{"compound": "intermediate in the aqueous oxidation of the Si-Si bond of Si(OH)-Si at a corner of a ten-atom cage cut from silicon and capped with H, as on a (111) face (a cluster model of silicon) by H2O2 with F⁻", "system": "3 further explicit waters, etchant at 1 mol/L, its parts already together, multistep oxidation; at this point: adduct", "method": "ωB97M-V/SMD//B3LYP-D4", "WBI(Si–Si_leaving)": 0.87, "charge of the central Si in Knizia's intrinsic atomic orbital scheme [e]": 0.78, "leaving Si atom charge (IAO) [e]": 0.14}
{"compound": "the intermediate in the aqueous oxidation of the Si-Si bond of Si(SiH3)F2-SiH3 (a cluster model of silicon) by H2O2", "system": "2 further explicit waters, etchant at 1 mol/L, multistep oxidation; at this point: adduct", "method": "ωB97M-V/SMD//B3LYP-D4", "WBI(Si–Si_leaving)": 0.90, "charge of the central Si in Knizia's intrinsic atomic orbital scheme [e]": 1.15, "leaving Si atom charge (IAO) [e]": 0.31, "Si-O Wiberg bond order (new bond)": 0.45}
{"compound": "the second intermediate in the aqueous oxidation of the Si-Si bond of Si(SiH3)F2-SiH3 (a cluster model of silicon) by HO2⁻", "system": "1 further explicit water, etchant at 1 mol/L, multistep oxidation; at this point: with the bond whole", "method": "ωB97M-V/SMD//B3LYP-D4", "WBI(Si–Si_leaving)": 0.89, "charge of the central Si in Knizia's intrinsic atomic orbital scheme [e]": 1.10, "leaving Si atom charge (IAO) [e]": 0.49}
{"compound": "first intermediate in the aqueous cleavage of the Si-Si bond of SiH(SiH₃)₂-SiH₃ (a cluster model of silicon) by OH⁻", "system": "4 further explicit waters, etchant at 1 mol/L, associative path; at this point: adduct", "method": "ωB97M-V/SMD//B3LYP-D4", "WBI(Si–Si_leaving)": 0.96, "charge of the central Si in Knizia's intrinsic atomic orbital scheme [e]": 0.26, "leaving Si atom charge (IAO) [e]": 0.36, "Si-O Wiberg bond order (new bond)": 0.35}
{"compound": "intermediate in the aqueous oxidation of the Si-Si bond of SiF3-Si(SiH3)(GeH3)2 (a cluster model of SiGe) by peracetic acid", "system": "3 further explicit waters, etchant at 1 mol/L, multistep oxidation; at this point: adduct", "method": "ωB97M-V/SMD//B3LYP-D4", "WBI(Si–Si_leaving)": 0.84, "charge of the central Si in Knizia's intrinsic atomic orbital scheme [e]": 1.68, "leaving Si atom charge (IAO) [e]": -0.19, "Si-O Wiberg bond order (new bond)": 0.49}
{"compound": "intermediate in the aqueous cleavage of the Si-Si bond of Si(OH)3-SiH2SiH3 (a cluster model of silicon) by HF2⁻", "system": "3 further explicit waters, etchant at 1 mol/L, associative path; at this point: adduct", "method": "ωB97M-V/SMD//B3LYP-D4", "WBI(Si–Si_leaving)": 0.86, "charge of the central Si in Knizia's intrinsic atomic orbital scheme [e]": 1.57, "leaving Si atom charge (IAO) [e]": 0.09, "Si-F Wiberg bond order (new bond)": 0.45}
{"compound": "second transition state in the aqueous oxidation of the Si-Si bond of Si(OH)3-Si(GeH3)3 (a cluster model of SiGe) by HO2⁻", "system": "3 further explicit waters, etchant at 1 mol/L, multistep oxidation; at this point: Si-O forms, Si-Si breaks, O-O breaks and 2 H transfers", "method": "ωB97M-V/SMD//B3LYP-D4", "WBI(Si–Si_leaving)": 0.58, "charge of the central Si in Knizia's intrinsic atomic orbital scheme [e]": 1.66, "leaving Si atom charge (IAO) [e]": -0.08}
{"compound": "third transition state in the aqueous oxidation of the Si-Si bond of Si(OH)3-SiH2PH2 (a cluster model of phosphorus-doped silicon) by H2O2", "system": "3 further explicit waters, etchant at 1 mol/L, multistep oxidation; at this point: Si-O forms, Si-Si breaks, O-O breaks and 2 H transfers", "method": "ωB97M-V/SMD//B3LYP-D4", "WBI(Si–Si_leaving)": 0.65, "charge of the central Si in Knizia's intrinsic atomic orbital scheme [e]": 1.62, "leaving Si atom charge (IAO) [e]": 0.34}
{"compound": "the first transition state in the aqueous cleavage of the Si-Si bond of Si(SiH3)F2-SiH3 (a cluster model of silicon) by OH⁻", "system": "6 further explicit waters, etchant at 1 mol/L, associative path; at this point: Si-O forms and H transfer", "method": "ωB97M-V/SMD//B3LYP-D4", "WBI(Si–Si_leaving)": 0.94, "charge of the central Si in Knizia's intrinsic atomic orbital scheme [e]": 1.15, "leaving Si atom charge (IAO) [e]": 0.35, "Wiberg bond index of the forming Si–O bond": 0.15}
{"compound": "second intermediate in the aqueous oxidation of the Si-Si bond of Si(OH)-Si at a corner of a ten-atom cage cut from silicon and capped with H, as on a (111) face (a cluster model of silicon) by H2O2 with NH3", "system": "3 further explicit waters, etchant at 1 mol/L, its parts already together, multistep oxidation; at this point: with the bond broken and a new group on the center", "method": "ωB97M-V/SMD//B3LYP-D4", "WBI(Si–Si_leaving)": 0.11, "charge of the central Si in Knizia's intrinsic atomic orbital scheme [e]": 1.01, "leaving Si atom charge (IAO) [e]": -0.28}
{"compound": "the first transition state in the aqueous cleavage of the Si-Si bond of Si(OH)2-Si on an edge of a ten-atom cage cut from silicon and capped with H, as on a (100) face (a cluster model of silicon) by HF2⁻ with NH4⁺", "system": "3 further explicit waters, etchant at 1 mol/L, its parts already together, associative path; at this point: Si-F forms", "method": "ωB97M-V/SMD//B3LYP-D4", "WBI(Si–Si_leaving)": 0.91, "charge of the central Si in Knizia's intrinsic atomic orbital scheme [e]": 1.11, "leaving Si atom charge (IAO) [e]": -0.01, "Wiberg bond index of the forming Si–F bond": 0.16}
{"compound": "second transition state in the aqueous cleavage of the Si-Si bond of SiF3-SiH2PH2 (a cluster model of phosphorus-doped silicon) by HF", "system": "3 further explicit waters, etchant at 1 mol/L, associative path; at this point: Si-Si breaks and H transfer", "method": "ωB97M-V/SMD//B3LYP-D4", "WBI(Si–Si_leaving)": 0.22, "charge of the central Si in Knizia's intrinsic atomic orbital scheme [e]": 1.99, "leaving Si atom charge (IAO) [e]": -0.05}
{"compound": "second transition state in the aqueous oxidation of the Si-Si bond of SiH₂(SiH₃)-SiH₃ (a cluster model of silicon) by HO₂⁻", "system": "1 further explicit water, etchant at 1 mol/L, multistep oxidation; at this point: Si-O forms, Si-Si breaks and O-O breaks", "method": "ωB97M-V/SMD//B3LYP-D4", "WBI(Si–Si_leaving)": 0.62, "charge of the central Si in Knizia's intrinsic atomic orbital scheme [e]": 0.09, "leaving Si atom charge (IAO) [e]": 0.72, "Wiberg bond index of the forming Si–O bond": 0.15}
{"compound": "first transition state in the aqueous cleavage of the Si-Si bond of Si(OH)₃-SiH₂F (a cluster model of silicon) by F⁻", "system": "3 further explicit waters, etchant at 1 mol/L, associative path; at this point: Si-F forms", "method": "ωB97M-V/SMD//B3LYP-D4", "WBI(Si–Si_leaving)": 0.85, "charge of the central Si in Knizia's intrinsic atomic orbital scheme [e]": 1.52, "leaving Si atom charge (IAO) [e]": 0.81, "Wiberg bond index of the forming Si–F bond": 0.23}
{"compound": "fourth transition state in the aqueous cleavage of the Si-Si bond of SiF3-SiH(SiH3)2 (a cluster model of silicon) by water", "system": "3 further explicit waters, in pure water, associative path; at this point: Si-Si breaks and 2 H transfers", "method": "ωB97M-V/SMD//B3LYP-D4", "WBI(Si–Si_leaving)": 0.17, "charge of the central Si in Knizia's intrinsic atomic orbital scheme [e]": 2.06, "leaving Si atom charge (IAO) [e]": -0.42}
{"compound": "second transition state in the aqueous cleavage of the Si-Si bond of Si(OH)2-Si on an edge of a ten-atom cage cut from silicon and capped with H, as on a (100) face (a cluster model of silicon) by F⁻ with NH4⁺", "system": "3 further explicit waters, etchant at 1 mol/L, its parts already together, associative path; at this point: Si-Si breaks", "method": "ωB97M-V/SMD//B3LYP-D4", "WBI(Si–Si_leaving)": 0.34, "charge of the central Si in Knizia's intrinsic atomic orbital scheme [e]": 1.47, "leaving Si atom charge (IAO) [e]": -0.36}
{"compound": "second transition state in the aqueous oxidation of the Si-Si bond of SiH(NH2)2-SiH3 (a cluster model of silicon-rich nitride) by HO2⁻", "system": "3 further explicit waters, etchant at 1 mol/L, multistep oxidation; at this point: Si-O forms, Si-Si breaks and O-O breaks", "method": "ωB97M-V/SMD//B3LYP-D4", "WBI(Si–Si_leaving)": 0.68, "charge of the central Si in Knizia's intrinsic atomic orbital scheme [e]": 1.25, "leaving Si atom charge (IAO) [e]": 0.27}
{"compound": "intermediate in the aqueous cleavage of the Si-Si bond of Si(SiH3)(OH)2-SiH3 (a cluster model of silicon) by HF", "system": "2 further explicit waters, etchant at 1 mol/L, associative path; at this point: adduct", "method": "ωB97M-V/SMD//B3LYP-D4", "WBI(Si–Si_leaving)": 0.91, "charge of the central Si in Knizia's intrinsic atomic orbital scheme [e]": 1.14, "leaving Si atom charge (IAO) [e]": 0.30, "Si-F Wiberg bond order (new bond)": 0.40}